When BiZrSbO6 [P-31c] is calculated with r²SCAN, the modulus of rigidity is 63.6 GPa, the elastic modulus (E) is 166 GPa, the Poisson ratio (ν) is 0.30, the D_calc is 6.86 g/cm^3, the hydrostatic bulk modulus is 133 GPa and the Ranganathan–Ostoja-Starzewski anisotropy index is 0.62.
We ran r²SCAN on Al2Th [P6/mmm] and found that its modulus of rigidity is 64.1 GPa, its elastic modulus (E) is 156 GPa, its Poisson ratio (ν) is 0.21, its D_calc is 6.75 g/cm^3, its hydrostatic bulk modulus is 88.9 GPa and its Ranganathan–Ostoja-Starzewski anisotropy index is 0.60. Experiment gives Al2Th (P6/mmm) a density of 6.85 g/cm³ (AlB2 type, powder, X-ray density).
When RhAcLi2H8 [P-3m1] is calculated with r²SCAN, the modulus of rigidity is 37.1 GPa, the elastic modulus (E) is 89.9 GPa, the Poisson ratio (ν) is 0.21, the D_calc is 4.91 g/cm^3, the hydrostatic bulk modulus is 51.3 GPa and the Ranganathan–Ostoja-Starzewski anisotropy index is 0.45.
We ran r²SCAN on AuCuMnCr [I-4m2] and found that its modulus of rigidity is 58.7 GPa, its elastic modulus (E) is 152 GPa, its Poisson ratio (ν) is 0.29, its D_calc is 10.5 g/cm^3, its hydrostatic bulk modulus is 122 GPa and its Ranganathan–Ostoja-Starzewski anisotropy index is 1.1.
We ran r²SCAN on GaZn2Sr4Si5 [P-6m2] and found that its modulus of rigidity is 38.2 GPa, its elastic modulus (E) is 93.2 GPa, its Poisson ratio (ν) is 0.22, its D_calc is 4.04 g/cm^3, its hydrostatic bulk modulus is 54.4 GPa and its Ranganathan–Ostoja-Starzewski anisotropy index is 0.12.
When Co20Ti3B6 [Fm-3m] is calculated with r²SCAN, the modulus of rigidity is 121 GPa, the elastic modulus (E) is 310 GPa, the Poisson ratio (ν) is 0.28, the D_calc is 8.05 g/cm^3, the hydrostatic bulk modulus is 238 GPa and the Ranganathan–Ostoja-Starzewski anisotropy index is 0.00.
We ran r²SCAN on ZnNi8P2 [P-1] and found that its modulus of rigidity is 56.3 GPa, its elastic modulus (E) is 154 GPa, its Poisson ratio (ν) is 0.37, its D_calc is 8.25 g/cm^3, its hydrostatic bulk modulus is 199 GPa and its Ranganathan–Ostoja-Starzewski anisotropy index is 1.0.
We ran r2SCAN+rVV10 on AlS [R-3m] and found that its modulus of rigidity is 21.0 GPa, its elastic modulus (E) is 52.5 GPa, its Poisson ratio (ν) is 0.25, its D_calc is 2.24 g/cm^3, its hydrostatic bulk modulus is 28.6 GPa and its Ranganathan–Ostoja-Starzewski anisotropy index is 3.4.
We ran r²SCAN on TiSmGe [I4/mmm] and found that its modulus of rigidity is 54.9 GPa, its elastic modulus (E) is 136 GPa, its Poisson ratio (ν) is 0.24, its D_calc is 6.80 g/cm^3, its hydrostatic bulk modulus is 85.9 GPa and its Ranganathan–Ostoja-Starzewski anisotropy index is 0.47.
When PtCa2O4 [Cmmm] is calculated with r²SCAN, the modulus of rigidity is 54.4 GPa, the elastic modulus (E) is 139 GPa, the Poisson ratio (ν) is 0.28, the D_calc is 5.58 g/cm^3, the hydrostatic bulk modulus is 105 GPa and the Ranganathan–Ostoja-Starzewski anisotropy index is 0.96.
When GaAl2(PO4)3 [C2] is calculated with r²SCAN, the modulus of rigidity is 31.8 GPa, the elastic modulus (E) is 73.9 GPa, the Poisson ratio (ν) is 0.16, the D_calc is 2.93 g/cm^3, the hydrostatic bulk modulus is 36.0 GPa and the Ranganathan–Ostoja-Starzewski anisotropy index is 0.70.
We ran r²SCAN on AlScCO [R-3m] and found that its modulus of rigidity is 130 GPa, its elastic modulus (E) is 316 GPa, its Poisson ratio (ν) is 0.22, its D_calc is 3.58 g/cm^3, its hydrostatic bulk modulus is 185 GPa and its Ranganathan–Ostoja-Starzewski anisotropy index is 0.05.
When HgMgSe2 [C2/m] is calculated with r2SCAN+rVV10, the modulus of rigidity is 17.4 GPa, the elastic modulus (E) is 44.5 GPa, the Poisson ratio (ν) is 0.28, the D_calc is 6.54 g/cm^3, the hydrostatic bulk modulus is 24.5 GPa and the Ranganathan–Ostoja-Starzewski anisotropy index is 3.1.
When titanium trifluoride (TiF3) [C2/c] is calculated with r2SCAN+U, the modulus of rigidity is 23.3 GPa, the elastic modulus (E) is 47.8 GPa, the Poisson ratio (ν) is 0.02, the D_calc is 3.15 g/cm^3, the hydrostatic bulk modulus is 10.6 GPa and the Ranganathan–Ostoja-Starzewski anisotropy index is 5.6. Experiment gives TiF3 (R-3c) a density of 2.98 g/cm³.
We ran r2SCAN+rVV10 on PtPS4 [P-1] and found that its modulus of rigidity is 7.7 GPa, its elastic modulus (E) is 19.9 GPa, its Poisson ratio (ν) is 0.29, its D_calc is 4.08 g/cm^3, its hydrostatic bulk modulus is 13.2 GPa and its Ranganathan–Ostoja-Starzewski anisotropy index is 6.3.
We ran r2SCAN+rVV10 on C6H16Cl2GeP2 [C2/c] and found that its modulus of rigidity is 6.8 GPa, its elastic modulus (E) is 17.6 GPa, its Poisson ratio (ν) is 0.28, its D_calc is 1.73 g/cm^3, its hydrostatic bulk modulus is 13.1 GPa and its Ranganathan–Ostoja-Starzewski anisotropy index is 0.49.
We ran r²SCAN on Y3LaO6 [Ia-3] and found that its modulus of rigidity is 59.0 GPa, its elastic modulus (E) is 156 GPa, its Poisson ratio (ν) is 0.32, its D_calc is 5.29 g/cm^3, its hydrostatic bulk modulus is 143 GPa and its Ranganathan–Ostoja-Starzewski anisotropy index is 0.15.
When Sn2Nb3TiB2 [P3m1] is calculated with r²SCAN, the modulus of rigidity is 87.8 GPa, the elastic modulus (E) is 221 GPa, the Poisson ratio (ν) is 0.26, the D_calc is 7.48 g/cm^3, the hydrostatic bulk modulus is 151 GPa and the Ranganathan–Ostoja-Starzewski anisotropy index is 0.25.
When SnGaEu [P63/mmc] is calculated with r²SCAN, the modulus of rigidity is 32.5 GPa, the elastic modulus (E) is 79.0 GPa, the Poisson ratio (ν) is 0.22, the D_calc is 7.04 g/cm^3, the hydrostatic bulk modulus is 44.2 GPa and the Ranganathan–Ostoja-Starzewski anisotropy index is 0.71.
When raspite (lead tungstate) is calculated with r²SCAN, the modulus of rigidity is 29.0 GPa, the elastic modulus (E) is 74.7 GPa, the Poisson ratio (ν) is 0.29, the D_calc is 8.31 g/cm^3, the hydrostatic bulk modulus is 56.3 GPa and the Ranganathan–Ostoja-Starzewski anisotropy index is 0.98. As measured, it has a density of 8.465 g/cm³ (raspite). As measured, PbWO4 (scheelite type, I41/a) has a bulk modulus of 64 GPa (298 K, K' fixed at 4).
We ran r²SCAN on Ba(ClO3)2·H2O [C2/c] and found that its modulus of rigidity is 15.0 GPa, its elastic modulus (E) is 39.3 GPa, its Poisson ratio (ν) is 0.31, its D_calc is 3.25 g/cm^3, its hydrostatic bulk modulus is 34.3 GPa and its Ranganathan–Ostoja-Starzewski anisotropy index is 0.82. In experiments on it, the density is 3.18 g/cm³ (monoclinic, 298 K).
When C10H12Nd2O14 [P-1] is calculated with r2SCAN+rVV10, the modulus of rigidity is 14.8 GPa, the elastic modulus (E) is 38.8 GPa, the Poisson ratio (ν) is 0.31, the D_calc is 2.90 g/cm^3, the hydrostatic bulk modulus is 30.4 GPa and the Ranganathan–Ostoja-Starzewski anisotropy index is 1.9.
When ScLa6Ge2S14 [P3] is calculated with r²SCAN, the modulus of rigidity is 30.3 GPa, the elastic modulus (E) is 78.3 GPa, the Poisson ratio (ν) is 0.29, the D_calc is 4.43 g/cm^3, the hydrostatic bulk modulus is 62.4 GPa and the Ranganathan–Ostoja-Starzewski anisotropy index is 0.50.
We ran r²SCAN on Pt2MgSr2 [Immm] and found that its modulus of rigidity is 30.0 GPa, its elastic modulus (E) is 77.7 GPa, its Poisson ratio (ν) is 0.30, its D_calc is 7.94 g/cm^3, its hydrostatic bulk modulus is 63.1 GPa and its Ranganathan–Ostoja-Starzewski anisotropy index is 0.14.